Calculated properties

With transition-state theory on optB88-vdW//r²SCAN+rVV10 (no better than guessing on published processes), we obtain for the initial uptake of bis(acetylacetonato)dicarbonylruthenium with no inhibitor on amorphous Si3N4 with 4.3 NH2 and 4.3 NH per nm² versus amorphous SiO2 with 4.1 OH per nm² (precursor at 10 Pa) (remark: r2SCAN+rVV10 missed its lab check on sticking probabilities; first steps on ideal surfaces, not a film's selectivity; one patch of a glass that a learned potential made; the slab has a lower form; this approach missed its lab check on selectivity; uptake on Si3N4 may be too low; uptake on SiO2 is rough) a log10 of the uptake selectivity for Si₃N₄ over SiO₂ (ratio of rates) at 250 °C of -0.3 and a log10 of the uptake selectivity for Si₃N₄ over SiO₂ (ratio of rates) at 350 °C of -0.2.